Calculations on NH2O⁻ attack on a Si(OH)3-GeH3 cluster representing SiGe with Si–Ge bond rupture in aqueous medium (1 M etchant, 3 more waters treated explicitly, associative channel) with LC-ωPBE-D3(BJ)/SMD//B3LYP-D4 (remark: this method missed its lab check) yield a Gibbs energy of the reactant complex relative to the separated reactants (25 °C) of -29.1 kJ/mol, a Gibbs energy of the first transition state relative to the separated reactants (Si-O forms, 25 °C) of 16.6 kJ/mol, a Gibbs energy of the first intermediate relative to the separated reactants (adduct, 25 °C) of -2.5 kJ/mol, a Gibbs energy of the second transition state relative to the separated reactants (Si-Ge breaks, 25 °C) of 15.9 kJ/mol, a Gibbs energy of the second intermediate relative to the separated reactants (with the bond broken and a new group on the center, 25 °C) of -21.8 kJ/mol and a Gibbs energy of the third transition state relative to the separated reactants (H transfer, 25 °C) of -14.0 kJ/mol.
With ωB97M-V/C-PCM//B3LYP-D4, we obtain for aqueous cleavage of the Ge-O bond in Ge(GeH3)(OH)2-OGeH3 (cluster model of germanium's native oxide) by HF2⁻ (1 M etchant, 3 more waters treated explicitly, associative channel) (remark: this method missed its lab check) a Gibbs energy of the reactant complex relative to the separated reactants (25 °C) of 14.7 kJ/mol, a Gibbs energy of the first transition state relative to the separated reactants (Ge-F forms, 25 °C) of 33.1 kJ/mol, a Gibbs energy of the intermediate relative to the separated reactants (adduct, 25 °C) of 22.1 kJ/mol, a Gibbs energy of the second transition state relative to the separated reactants (Ge-O breaks and H transfer, 25 °C) of 41.9 kJ/mol and a Gibbs energy of the product complex relative to the separated reactants (25 °C) of 27.0 kJ/mol.
Calculations on the aqueous oxidation of the Si-Si bond of SiF3-Si(SiH3)(GeH3)2 (a cluster model of SiGe) by peracetic acid (3 further explicit waters, etchant at 1 mol/L, multistep oxidation) with ωB97M-V/SMD//B3LYP-D4 (remark: this method missed its lab check) yield a Gibbs energy of the reactant complex relative to the separated reactants (25 °C) of 22.4 kJ/mol, a Gibbs energy of the first transition state relative to the separated reactants (Si-O forms and H transfer, 25 °C) of 35.9 kJ/mol, a Gibbs energy of the intermediate relative to the separated reactants (adduct, 25 °C) of 26.6 kJ/mol, a Gibbs energy of the second transition state relative to the separated reactants (Si-O forms, Si-Si breaks, O-O breaks and H transfer, 25 °C) of 41.5 kJ/mol and a Gibbs energy of the product complex relative to the separated reactants (25 °C) of -496.3 kJ/mol.
With ωB97M-V/SMD//B3LYP-D4, we obtain for the aqueous cleavage of the Si-Ge bond of SiH(GeH3)(SiH3)-GeH3 (a cluster model of SiGe) by OH⁻ (3 further explicit waters, etchant at 1 mol/L, associative path) (remark: this method missed its lab check) a Gibbs energy of the reactant complex relative to the separated reactants (25 °C) of 28.6 kJ/mol, a Gibbs energy of the first transition state relative to the separated reactants (Si-O forms, 25 °C) of 51.9 kJ/mol, a Gibbs energy of the first intermediate relative to the separated reactants (adduct, 25 °C) of 24.2 kJ/mol, a Gibbs energy of the second intermediate relative to the separated reactants (with the bond broken and a new group on the center, 25 °C) of 22.7 kJ/mol, a Gibbs energy of the third transition state relative to the separated reactants (H transfer, 25 °C) of 33.1 kJ/mol and a Gibbs energy of the product complex relative to the separated reactants (25 °C) of -44.1 kJ/mol.
Calculations on the aqueous cleavage of the Mo-O bond of MoO2(OH)-OMoO2OH (a cluster model of MoO3) by HF (no further explicit waters, etchant at 1 mol/L, a path on which the metal first binds the new group) with PBE0-D3(BJ)/SMD//B3LYP-D4 (remark: this method missed its lab check; includes the metal's uptake of water; the metal may hold too few waters; forms with a further bridge, which can be much lower, were left out) yield a Gibbs energy of the reactant complex relative to the separated reactants (25 °C) of 8.4 kJ/mol, a Gibbs energy of the first transition state relative to the separated reactants (Mo-F forms and H transfer, 25 °C) of 40.9 kJ/mol, a Gibbs energy of the intermediate relative to the separated reactants (with the bond whole and a new group other than water on the metal, 25 °C) of -13.2 kJ/mol, a Gibbs energy of the second transition state relative to the separated reactants (Mo-O breaks, 25 °C) of 18.0 kJ/mol and a Gibbs energy of the product complex relative to the separated reactants (25 °C) of 10.5 kJ/mol.
With LC-ωPBE-D3(BJ)/SMD//B3LYP-D4, we obtain for GaF2(H2O)–NHGa(OH)2(H2O) + H3O⁺(aq) (Ga–N acid hydrolysis, GaN cluster model) (3 more waters included explicitly, 1 mol dm⁻³ etchant, proceeds by hydrolysis) (remark: this method missed its lab check; includes the metal's uptake of water; the metal may hold too few waters; forms with a further bridge, which can be much lower, were left out) a Gibbs energy of the reactant complex relative to the separated reactants (25 °C) of -13.0 kJ/mol, a Gibbs energy of the transition state relative to the separated reactants (Ga-N breaks and H transfer, 25 °C) of 64.3 kJ/mol and a Gibbs energy of the product complex relative to the separated reactants (25 °C) of -40.3 kJ/mol.
Calculations on acid hydrolysis of the Si-C bond of SiF3-CH2OH by H3O⁺ in water (cluster model of an as-deposited or plasma-treated low-k film) (1 M etchant, 3 more waters treated explicitly, associative channel) with ωB97M-V/C-PCM//B3LYP-D4 (remark: this method missed its lab check; probably too high, as the hydronium must stay beside the bond) yield a Gibbs energy of the reactant complex relative to the separated reactants (25 °C) of 39.6 kJ/mol, a Gibbs energy of the first transition state relative to the separated reactants (Si-O forms and 2 H transfers, 25 °C) of 79.1 kJ/mol, a Gibbs energy of the intermediate relative to the separated reactants (adduct, 25 °C) of 59.7 kJ/mol, a Gibbs energy of the second transition state relative to the separated reactants (Si-O forms, Si-C breaks and H transfer, 25 °C) of 184.7 kJ/mol and a Gibbs energy of the product complex relative to the separated reactants (25 °C) of -64.6 kJ/mol.
Calculations on aqueous cleavage of the Ge-O bond in Ge(GeH3)(OH)2-OGeH3 (cluster model of germanium's native oxide) by OH⁻ (1 M etchant, 3 more waters treated explicitly, associative channel) with ωB97M-V/SMD//B3LYP-D4 (remark: this method missed its lab check) yield a Gibbs energy of the reactant complex relative to the separated reactants (25 °C) of 11.6 kJ/mol, a Gibbs energy of the first transition state relative to the separated reactants (Ge-O forms, 25 °C) of 32.8 kJ/mol, a Gibbs energy of the intermediate relative to the separated reactants (adduct, 25 °C) of 11.1 kJ/mol, a Gibbs energy of the second transition state relative to the separated reactants (Ge-O breaks, 25 °C) of 30.9 kJ/mol and a Gibbs energy of the product complex relative to the separated reactants (25 °C) of 6.8 kJ/mol.
Calculations on the aqueous oxidation of the Si-Sb bond of SiF3-SbH2 (a cluster model of antimony-doped silicon) by HO2⁻ (3 further explicit waters, etchant at 1 mol/L, multistep oxidation) with ωB97M-V/C-PCM//B3LYP-D4 (remark: this method missed its lab check) yield a Gibbs energy of the reactant complex relative to the separated reactants (25 °C) of 20.7 kJ/mol, a Gibbs energy of the intermediate relative to the separated reactants (adduct, 25 °C) of -68.3 kJ/mol, a Gibbs energy of the second transition state relative to the separated reactants (Sb-O forms, Si-Sb breaks, O-O breaks and H transfer, 25 °C) of -44.6 kJ/mol and a Gibbs energy of the product complex relative to the separated reactants (25 °C) of -492.2 kJ/mol.
With ωB97M-V/SMD//B3LYP-D4, we obtain for the aqueous cleavage of the Si-O bond of Si(OH)2-O in the ring Si(OH)2O(SiH2O) (a cluster model of strained SiO2) by HO2⁻ (keeping its O-O bond) (1 M etchant, 3 more waters treated explicitly, associative channel) (remark: this method missed its lab check) a Gibbs energy of the reactant complex relative to the separated reactants (25 °C) of -23.7 kJ/mol, a Gibbs energy of the first transition state relative to the separated reactants (Si-O forms, 25 °C) of 11.7 kJ/mol, a Gibbs energy of the intermediate relative to the separated reactants (adduct, 25 °C) of -50.5 kJ/mol, a Gibbs energy of the second transition state relative to the separated reactants (Si-O breaks, 25 °C) of -45.4 kJ/mol and a Gibbs energy of the product complex relative to the separated reactants (25 °C) of -93.4 kJ/mol.
With PBE0-D3(BJ)/SMD//B3LYP-D4, we obtain for H3PO4-promoted aqueous Ge-Ge hydrolysis in germanium modeled as the Ge(GeH3)3-GeH3 cluster (microsolvated by 3 additional H2O, c(etchant) = 1 mol/L, direct path without an adduct) (remark: this method missed its lab check) a Gibbs energy of the reactant complex relative to the separated reactants (25 °C) of 24.1 kJ/mol, a Gibbs energy of the first transition state relative to the separated reactants (Ge-O forms and Ge-Ge breaks, 25 °C) of 181.5 kJ/mol and a Gibbs energy of the intermediate relative to the separated reactants (with the bond broken and a new group on the center, 25 °C) of 166.9 kJ/mol.
With LC-ωPBE-D3(BJ)/SMD//B3LYP-D4, we obtain for the oxidation of the Si–Ge linkage in the SiGe model compound Si(GeH3)(SiH3)(OH)–GeH3 with AcOOH in H2O (3 additional explicit water molecules, 1 M etchant, stepwise oxidation) (remark: this method missed its lab check) a Gibbs energy of the reactant complex relative to the separated reactants (25 °C) of 17.1 kJ/mol, a Gibbs energy of the first transition state relative to the separated reactants (Si-O forms and 2 H transfers, 25 °C) of 81.7 kJ/mol, a Gibbs energy of the intermediate relative to the separated reactants (adduct, 25 °C) of 85.6 kJ/mol and a Gibbs energy of the second transition state relative to the separated reactants (Ge-O forms, Si-Ge breaks and O-O breaks, 25 °C) of 106.7 kJ/mol.
With ωB97M-V/SMD//B3LYP-D4, we obtain for the aqueous cleavage of the Sn-O bond of Sn(CH3)2(OH)-OSn(OH)2CH3 (a cluster model of a tin-oxo resist) by water (hydrolysis in pure H₂O, 3 explicit waters in addition to the reactants) (remark: this method missed its lab check; includes the metal's uptake of water; the metal may hold too few waters; forms with a further bridge, which can be much lower, were left out) a Gibbs energy of the reactant complex relative to the separated reactants (25 °C) of -4.5 kJ/mol and a Gibbs energy of the product complex relative to the separated reactants (25 °C) of 4.1 kJ/mol.
With PBE0-D3(BJ)/SMD//B3LYP-D4, we obtain for the reaction of Ge(OH)3-OH with H2O2 in aqueous medium that cleaves the Ge-O bond while leaving the O-O bond of H2O2 intact (1 M etchant, 3 more waters treated explicitly, associative channel) (remark: this method missed its lab check) a Gibbs energy of the reactant complex relative to the separated reactants (25 °C) of 16.0 kJ/mol and a Gibbs energy of the third intermediate relative to the separated reactants (adduct, 25 °C) of 41.8 kJ/mol.
Calculations on WO2(OH)–OWO2OH + H3O⁺(aq) (W–O acid hydrolysis, WO3 cluster model) (1 extra explicit H2O, 1 M etchant, hydrolysis) with ωB97M-V/SMD//B3LYP-D4 (remark: this method missed its lab check; includes the metal's uptake of water; the metal may hold too few waters; with so few waters the separated reactants lie too high, so the etchant seems too reactive; forms with a further bridge, which can be much lower, were left out) yield a Gibbs energy of the reactant complex relative to the separated reactants (25 °C) of 0.5 kJ/mol and a Gibbs energy of the product complex relative to the separated reactants (25 °C) of 43.3 kJ/mol.
Calculations on H3PO4-mediated Sn–O bond scission in the SnO2 model cluster Sn(OH)3-OSn(OH)3 in water (with 2 extra explicit water molecules and 1 M etchant, route where the new group first attaches to the metal) with ωB97M-V/C-PCM//B3LYP-D4 (remark: this method missed its lab check; includes the metal's uptake of water; the metal may hold too few waters; forms with a further bridge, which can be much lower, were left out) yield a Gibbs energy of the reactant complex relative to the separated reactants (25 °C) of -56.3 kJ/mol, a Gibbs energy of the first transition state relative to the separated reactants (Sn-O forms and H transfer, 25 °C) of -47.1 kJ/mol, a Gibbs energy of the first intermediate relative to the separated reactants (with the bond whole and a new group other than water on the metal, 25 °C) of -99.9 kJ/mol, a Gibbs energy of the second intermediate relative to the separated reactants (with the bond whole and a new group other than water on the metal, 25 °C) of -122.3 kJ/mol and a Gibbs energy of the product complex relative to the separated reactants (25 °C) of -77.6 kJ/mol.
Calculations on the aqueous cleavage of the Ga-O bond of Ga(OH)2(H2O)-OSn(OH)3 (a cluster model of an oxide of In, Ga, Zn or Sn, such as IGZO or ITO) by oxalic acid (with 3 extra explicit water molecules and 1 M etchant, route where the new group first attaches to the metal) with ωB97M-V/SMD//B3LYP-D4 (remark: this method missed its lab check; includes the metal's uptake of water; the metal may hold too few waters; forms with a further bridge, which can be much lower, were left out) yield a Gibbs energy of the reactant complex relative to the separated reactants (25 °C) of -84.7 kJ/mol, a Gibbs energy of the first transition state relative to the separated reactants (Ga-O forms, 25 °C) of -70.3 kJ/mol, a Gibbs energy of the first intermediate relative to the separated reactants (with the bond whole and a new group other than water on the metal, 25 °C) of -96.0 kJ/mol and a Gibbs energy of the third transition state relative to the separated reactants (Ga-O breaks, 25 °C) of -85.4 kJ/mol.
Calculations on Si–Si scission by HF(aq) at SiH2-Si in a Si(100) cluster model (edge site, H-terminated Si10 cage) (1 M etchant, 3 more waters treated explicitly, associative channel) with LC-ωPBE-D3(BJ)/SMD//B3LYP-D4 (remark: this method missed its lab check) yield a Gibbs energy of the reactant complex relative to the separated reactants (25 °C) of 25.1 kJ/mol, a Gibbs energy of the first intermediate relative to the separated reactants (adduct, 25 °C) of 84.2 kJ/mol, a Gibbs energy of the second intermediate relative to the separated reactants (with the bond broken and a new group on the center, 25 °C) of 107.2 kJ/mol and a Gibbs energy of the product complex relative to the separated reactants (25 °C) of -9.6 kJ/mol.
With PBE0-D3(BJ)/SMD//B3LYP-D4, we obtain for the aqueous cleavage of the Si-O bond of Si(OSiH3)(OH)F-OSiH3 (a cluster model of SiO2) by two HF (3 further explicit waters, etchant at 1 mol/L, its parts already together, associative path) (remark: this method missed its lab check) a Gibbs energy of the reactant complex relative to the separated reactants (25 °C) of 25.5 kJ/mol, a Gibbs energy of the first transition state relative to the separated reactants (Si-F forms, 25 °C) of 54.0 kJ/mol, a Gibbs energy of the first intermediate relative to the separated reactants (adduct, 25 °C) of 34.2 kJ/mol, a Gibbs energy of the second transition state relative to the separated reactants (3 H transfers, 25 °C) of 39.6 kJ/mol, a Gibbs energy of the second intermediate relative to the separated reactants (adduct, 25 °C) of 38.7 kJ/mol and a Gibbs energy of the third transition state relative to the separated reactants (Si-O breaks, 25 °C) of 51.2 kJ/mol.
With ωB97M-V/SMD//B3LYP-D4, we obtain for the aqueous cleavage of the Si-O bond of Si(OSiH3)(OH)F-OSiH3 (a cluster model of SiO2) by HO2⁻ (keeping its O-O bond) (3 further explicit waters, etchant at 1 mol/L, associative path) (remark: this method missed its lab check) a Gibbs energy of the reactant complex relative to the separated reactants (25 °C) of -27.8 kJ/mol, a Gibbs energy of the first transition state relative to the separated reactants (Si-O forms, 25 °C) of 7.3 kJ/mol, a Gibbs energy of the intermediate relative to the separated reactants (adduct, 25 °C) of -24.3 kJ/mol, a Gibbs energy of the second transition state relative to the separated reactants (Si-O breaks, 25 °C) of 39.9 kJ/mol and a Gibbs energy of the product complex relative to the separated reactants (25 °C) of 4.2 kJ/mol.
With ωB97M-V/C-PCM//B3LYP-D4, we obtain for HCl-mediated Y–O bond scission in the Y2O3 model cluster Y(OH)F(H2O)-OY(OH)2(H2O) in water (route starting with metal binding of the new group, in 1 M pre-associated etchant with 3 extra explicit solvent waters) (remark: this method missed its lab check; includes the metal's uptake of water; the metal may hold too few waters; forms with a further bridge, which can be much lower, were left out) a Gibbs energy of the reactant complex relative to the separated reactants (25 °C) of -194.0 kJ/mol, a Gibbs energy of the first transition state relative to the separated reactants (Y-Cl forms, 25 °C) of -178.3 kJ/mol, a Gibbs energy of the second transition state relative to the separated reactants (Y-O breaks, 25 °C) of -148.2 kJ/mol and a Gibbs energy of the product complex relative to the separated reactants (25 °C) of -171.0 kJ/mol.
With PBE0-D3(BJ)/SMD//B3LYP-D4, we obtain for the aqueous cleavage of the Si-Si bond of SiH3-SiH3 (a cluster model of silicon) by water (4 further explicit waters, in pure water, associative path) (remark: this method missed its lab check) a Gibbs energy of the reactant complex relative to the separated reactants (25 °C) of 22.8 kJ/mol, a Gibbs energy of the first intermediate relative to the separated reactants (adduct, 25 °C) of 110.6 kJ/mol, a Gibbs energy of the second transition state relative to the separated reactants (Si-Si breaks, 25 °C) of 123.1 kJ/mol, a Gibbs energy of the second intermediate relative to the separated reactants (with the bond broken and a new group on the center, 25 °C) of 106.6 kJ/mol, a Gibbs energy of the third transition state relative to the separated reactants (2 H transfers, 25 °C) of 106.9 kJ/mol and a Gibbs energy of the product complex relative to the separated reactants (25 °C) of -34.9 kJ/mol.
Calculations on the breaking of the germanium-germanium bond in Ge(GeH3)(OH)2-GeH3 (a molecular model of germanium) by the OH⁻ ion in water (no additional explicit waters, 1 M etchant, associative pathway) with ωB97M-V/SMD//B3LYP-D4 (remark: this method missed its lab check; with so few waters the separated reactants lie too high, so the etchant seems too reactive) yield a Gibbs energy of the reactant complex relative to the separated reactants (25 °C) of -22.9 kJ/mol, a Gibbs energy of the first transition state relative to the separated reactants (Ge-O forms and H transfer, 25 °C) of 7.6 kJ/mol, a Gibbs energy of the first intermediate relative to the separated reactants (adduct, 25 °C) of -15.7 kJ/mol, a Gibbs energy of the second transition state relative to the separated reactants (Ge-Ge breaks, 25 °C) of -0.6 kJ/mol, a Gibbs energy of the second intermediate relative to the separated reactants (with the bond broken and a new group on the center, 25 °C) of -10.2 kJ/mol and a Gibbs energy of the third transition state relative to the separated reactants (H transfer, 25 °C) of 26.8 kJ/mol.
Calculations on Si-C bond cleavage of the Si(OH)3-CH2F cluster by F⁻ in aqueous solution (pristine or plasma-exposed low-k film model) (1 M etchant, 3 more waters treated explicitly, associative channel) with r²SCAN-D4/SMD//B3LYP-D4 (remark: this method missed its lab check) yield a Gibbs energy of the reactant complex relative to the separated reactants (25 °C) of -0.5 kJ/mol, a Gibbs energy of the first transition state relative to the separated reactants (Si-F forms, 25 °C) of 26.1 kJ/mol, a Gibbs energy of the intermediate relative to the separated reactants (adduct, 25 °C) of 17.3 kJ/mol, a Gibbs energy of the second transition state relative to the separated reactants (Si-C breaks and H transfer, 25 °C) of 121.1 kJ/mol and a Gibbs energy of the product complex relative to the separated reactants (25 °C) of -88.6 kJ/mol.
With ωB97M-V/C-PCM//B3LYP-D4, we obtain for the aqueous cleavage of the Si-H bond of Si(SiH3)2(OH)-H (a cluster model of silicon) by F⁻ with NH4⁺ (3 further explicit waters, etchant at 1 mol/L, its parts already together, associative path) (remark: this method missed its lab check) a Gibbs energy of the reactant complex relative to the separated reactants (25 °C) of 18.0 kJ/mol, a Gibbs energy of the first transition state relative to the separated reactants (Si-F forms, 25 °C) of 35.8 kJ/mol, a Gibbs energy of the intermediate relative to the separated reactants (adduct, 25 °C) of 33.6 kJ/mol, a Gibbs energy of the second transition state relative to the separated reactants (Si-H breaks and H transfer, 25 °C) of 66.6 kJ/mol and a Gibbs energy of the product complex relative to the separated reactants (25 °C) of -52.0 kJ/mol.
Calculations on Si–N bond cleavage in the silicon oxynitride cluster model Si(OSiH3)2(OH)-NHSiH3 by HF in aqueous solution (1 M etchant, 3 more waters treated explicitly, associative channel) with LC-ωPBE-D3(BJ)/SMD//B3LYP-D4 (remark: this method missed its lab check) yield a Gibbs energy of the reactant complex relative to the separated reactants (25 °C) of 19.6 kJ/mol.
Calculations on the Ga-N bond-breaking step in wet etching of GaN (modeled by the Ga(OH)F(H2O)-NHGa(OH)2(H2O) cluster) by liquid water (hydrolysis in pure H₂O, 3 explicit waters in addition to the reactants) with ωB97M-V/C-PCM//B3LYP-D4 (remark: this method missed its lab check; includes the metal's uptake of water; the metal may hold too few waters; forms with a further bridge, which can be much lower, were left out) yield a Gibbs energy of the reactant complex relative to the separated reactants (25 °C) of -6.8 kJ/mol, a Gibbs energy of the transition state relative to the separated reactants (Ga-N breaks, 25 °C) of 37.5 kJ/mol and a Gibbs energy of the product complex relative to the separated reactants (25 °C) of -23.5 kJ/mol.
With PBE0-D3(BJ)/SMD//B3LYP-D4, we obtain for Si-Cl bond cleavage in Si(SiH3)3-Cl (cluster model of halogen-etched Si) by aqueous OH⁻ (microsolvated with 1 extra H2O, 1 mol·L⁻¹ etchant, adduct-free direct route) (remark: this method missed its lab check; with so few waters the separated reactants lie too high, so the etchant seems too reactive) a Gibbs energy of the reactant complex relative to the separated reactants (25 °C) of 32.4 kJ/mol and a Gibbs energy of the product complex relative to the separated reactants (25 °C) of -100.0 kJ/mol.
Calculations on the SiH3-SiH3 silicon cluster model with its Si-Si bond oxidized by HO2⁻ in aqueous solution (multistep oxidation pathway, [etchant] = 1 M, without additional explicit water) with DLPNO-CCSD(T)/CBS//B3LYP-D4 plus ωB97M-V/SMD solvation (remark: this method missed its lab check; with so few waters the separated reactants lie too high, so the etchant seems too reactive) yield a Gibbs energy of the reactant complex relative to the separated reactants (25 °C) of 23.5 kJ/mol, a Gibbs energy of the first transition state relative to the separated reactants (Si-O forms, 25 °C) of 31.3 kJ/mol, a Gibbs energy of the first intermediate relative to the separated reactants (with the bond whole, 25 °C) of -5.4 kJ/mol, a Gibbs energy of the second transition state relative to the separated reactants (Si-O forms and Si-O breaks, 25 °C) of 25.2 kJ/mol, a Gibbs energy of the second intermediate relative to the separated reactants (adduct, 25 °C) of -5.9 kJ/mol and a Gibbs energy of the third transition state relative to the separated reactants (Si-O forms, Si-Si breaks and O-O breaks, 25 °C) of 9.9 kJ/mol.
With ωB97M-V/C-PCM//B3LYP-D4, we obtain for the aqueous cleavage of the P-O bond of PO(OH)2-OPO(OH)2 (a cluster model of phosphosilicate glass) by H3PO4 (3 further explicit waters, etchant at 1 mol/L, associative path) (remark: this method missed its lab check) a Gibbs energy of the reactant complex relative to the separated reactants (25 °C) of -16.2 kJ/mol, a Gibbs energy of the first transition state relative to the separated reactants (P-O forms and H transfer, 25 °C) of 85.7 kJ/mol, a Gibbs energy of the intermediate relative to the separated reactants (adduct, 25 °C) of 70.7 kJ/mol, a Gibbs energy of the second transition state relative to the separated reactants (P-O breaks and H transfer, 25 °C) of 67.3 kJ/mol and a Gibbs energy of the product complex relative to the separated reactants (25 °C) of -0.6 kJ/mol.
With r²SCAN-D4/SMD//B3LYP-D4, we obtain for the aqueous cleavage of the Sn-O bond of Sn(CH3)(OH)2-OSn(OH)2CH3 (a cluster model of a tin-oxo resist) by HF (3 further explicit waters, etchant at 1 mol/L, a path on which the metal first binds the new group) (remark: this method missed its lab check; includes the metal's uptake of water; the metal may hold too few waters; forms with a further bridge, which can be much lower, were left out) a Gibbs energy of the reactant complex relative to the separated reactants (25 °C) of -28.1 kJ/mol, a Gibbs energy of the first transition state relative to the separated reactants (Sn-F forms, 25 °C) of -11.4 kJ/mol, a Gibbs energy of the intermediate relative to the separated reactants (with the bond whole and a new group other than water on the metal, 25 °C) of -57.2 kJ/mol, a Gibbs energy of the second transition state relative to the separated reactants (Sn-O breaks, 25 °C) of -32.0 kJ/mol and a Gibbs energy of the product complex relative to the separated reactants (25 °C) of -41.2 kJ/mol.
With ωB97M-V/C-PCM//B3LYP-D4, we obtain for the aqueous-phase reaction of OH⁻ with SiH(SiH3)2-SiH3 (Si cluster model) that breaks the Si-Si bond (no additional explicit waters, 1 M etchant, associative pathway) (remark: this method missed its lab check; with so few waters the separated reactants lie too high, so the etchant seems too reactive) a Gibbs energy of the reactant complex relative to the separated reactants (25 °C) of 21.2 kJ/mol, a Gibbs energy of the first transition state relative to the separated reactants (Si-O forms, 25 °C) of 20.6 kJ/mol, a Gibbs energy of the first intermediate relative to the separated reactants (adduct, 25 °C) of -53.4 kJ/mol, a Gibbs energy of the second transition state relative to the separated reactants (Si-Si breaks, 25 °C) of -28.5 kJ/mol, a Gibbs energy of the second intermediate relative to the separated reactants (with the bond broken and a new group on the center, 25 °C) of -45.6 kJ/mol and a Gibbs energy of the third transition state relative to the separated reactants (H transfer, 25 °C) of -33.6 kJ/mol.